Computed values

compound	case	functional	result
the reactant complex of the gas-phase reaction Mo(MeCp)(CO)(NO) + SiH(OSiH3)3 → MoH(Si(OSiH3)3)(MeCp)(CO)(NO)	singlet; second reactant: a molecular model of a hydride; surface modeled: silica	ωB97X-D3(BJ)	H-Si distance (bond that the reaction breaks) 1.47 Å; H-Si Mayer bond order (bond that the reaction breaks) 0.96; Mo-H distance (bond that the reaction forms) 3.70 Å; Mo-H Mayer bond order (bond that the reaction forms) 0.00; Mo-Si distance (bond that the reaction forms) 4.23 Å; Mo-Si Mayer bond order (bond that the reaction forms) 0.00
gas-phase addition reaction of WOF₄ with SiH₄ giving W(SiH₃)(OH)F₄	-	ωB97X-D3(BJ)	H-Si distance (broken bond, in the product) 4.31 Å; H-Si Mayer bond order (broken bond, in the product) 0.02